U2OsC2 [I4/mmm, no. 139], under biaxial strain of +2.4% in the (001) plane by r²SCAN (remark: doubtful) → lowest optical phonon at the zone centre (negative if imaginary) 86.22 cm⁻¹
ScNbP2 [P4/mmm] by GGA-PBEsol → lowest optical phonon at the zone centre (negative if imaginary) 126.5 cm⁻¹
GaB5N3As3 [Cm, no. 8] by PET-OMAD-S (machine-learned potential) → lowest optical phonon at the zone centre (negative if imaginary) 51.42 cm⁻¹
α-Ti3Au by GGA-PBEsol → lowest optical phonon at the zone centre (negative if imaginary) 149.0 cm⁻¹
AgGa5 [I4/mcm, no. 140] by r²SCAN → lowest optical phonon at the zone centre (negative if imaginary) 17.42 cm⁻¹
Sc4Pd3In [R-3m, no. 166] by PET-OMat-S (machine-learned potential) → lowest optical phonon at the zone centre (negative if imaginary) 25.11 cm⁻¹
Mo2SSe3 [P3m1], -3% biaxial strain in the (0001) plane by rev-vdW-DF2 → lowest optical phonon at the zone centre (negative if imaginary) 27.80 cm⁻¹
LuIrAl [P-62m] by GGA-PBEsol → lowest optical phonon at the zone centre (negative if imaginary) 78.57 cm⁻¹
RePt3O6 [Cmmm] by MACE-MPA-0 (machine-learned potential) → lowest optical phonon at the zone centre (negative if imaginary) -179.2 cm⁻¹
C10H6N2O4 [P-1, no. 2], pressure: 3 GPa by PET-OMat-S+D3(BJ) (machine-learned potential) → lowest optical phonon at the zone centre (negative if imaginary) 86.02 cm⁻¹
NaBrF2 [R-3m, no. 166] by SOGGA → lowest optical phonon at the zone centre (negative if imaginary) 133.5 cm⁻¹
CaAgBi [P4/nmm] by GGA-PBEsol → lowest optical phonon at the zone centre (negative if imaginary) 39.58 cm⁻¹
NaLiTlPO4 [I-4, no. 82] by MACE-MPA-0 (machine-learned potential) → lowest optical phonon at the zone centre (negative if imaginary) 72.72 cm⁻¹
V2TaC2 [C2/c, no. 15] by GGA-PBEsol → lowest optical phonon at the zone centre (negative if imaginary) 146.9 cm⁻¹
Cr2FeGaN [P4/mmm] by GGA-PBEsol → lowest optical phonon at the zone centre (negative if imaginary) 99.16 cm⁻¹
Mn3Fe7Co2Pd2 [P4mm] by SevenNet-l3i5 (machine-learned potential) → lowest optical phonon at the zone centre (negative if imaginary) 43.44 cm⁻¹
Sr2Ca3Ir2 [C2/m, no. 12] by GGA-PBEsol → lowest optical phonon at the zone centre (negative if imaginary) 56.00 cm⁻¹
tetragonal CHN [I4mm, no. 107], pressure: 2 GPa by HSE06+D3 → lowest optical phonon at the zone centre (negative if imaginary) 250.3 cm⁻¹
AgCu3Al6 [P3m1, no. 156] by GGA-PBEsol → lowest optical phonon at the zone centre (negative if imaginary) 69.12 cm⁻¹
rhombohedral As, under biaxial strain of -2.4% in the (0001) plane by r2SCAN+D3(BJ) → lowest optical phonon at the zone centre (negative if imaginary) 218.7 cm⁻¹
ordered In0.625Ga0.375Sb [C2/m, no. 12] by SevenNet-0 (machine-learned potential) → lowest optical phonon at the zone centre (negative if imaginary) 30.46 cm⁻¹
Ca2IrInO6 [C2/m] by MACE-MPA-0 (machine-learned potential) → lowest optical phonon at the zone centre (negative if imaginary) 66.57 cm⁻¹
Hf3TiRh4Ge4 [Pm] by PET-OMat-S (machine-learned potential) → lowest optical phonon at the zone centre (negative if imaginary) 66.31 cm⁻¹
CsGeBiBr6 [P312, no. 149] by r²SCAN → lowest optical phonon at the zone centre (negative if imaginary) -26.42 cm⁻¹, mean electronic relative permittivity 3.517, long-wavelength refractive index (mean over directions) 1.875
C22H12N2O2S [P-1, no. 2], pressure: 2 GPa by rVV10 → lowest optical phonon at the zone centre (negative if imaginary) 47.63 cm⁻¹
Nb2TaIrO8 [Imm2, no. 44] by PET-OMat-S (machine-learned potential) → lowest optical phonon at the zone centre (negative if imaginary) 115.4 cm⁻¹
C4H3BrN2 [P21/c], at 4 GPa by PET-OMat-S+D3(BJ) (machine-learned potential) → lowest optical phonon at the zone centre (negative if imaginary) -57.07 cm⁻¹
Ta3Co3Cu4 [P3m1, no. 156] by EAM (force field) → lowest optical phonon at the zone centre (negative if imaginary) 26.43 cm⁻¹
C8H18N2O4 [C2/m, no. 12], pressure: 4 GPa by rVV10 → lowest optical phonon at the zone centre (negative if imaginary) -94.56 cm⁻¹
CsRbNaYCl6 [F-43m, no. 216], under biaxial strain of -2.4% in the (001) plane by GGA-PBEsol → lowest optical phonon at the zone centre (negative if imaginary) -51.92 cm⁻¹, mean electronic relative permittivity 2.853, long-wavelength refractive index (mean over directions) 1.689, birefringence (extraordinary less ordinary index) -0.001
CH6F6N3As [R-3m, no. 166], pressure: 1.5 GPa by r2SCAN+D3(BJ) → lowest optical phonon at the zone centre (negative if imaginary) 65.10 cm⁻¹
ordered In0.125Al0.875As0.875Sb0.125 [Cm, no. 8] by PET-OMat-S (machine-learned potential) → lowest optical phonon at the zone centre (negative if imaginary) 47.49 cm⁻¹